Computed values

Compound & Symmetry & Theory & Magnetization M [μB per atom] & lab value \\
\hline
monoclinic AuYBaTeSe$_2$ & C2/m & r²SCAN+rVV10 & 0.00 & - \\
rhombohedral Fe$_4$ZnMgO$_8$ & R3m & r²SCAN+U & 0.71 & Mg0.5Zn0.5Fe2O4 (alloy, Fd-3m): saturation moment per atom 0.7 μB \\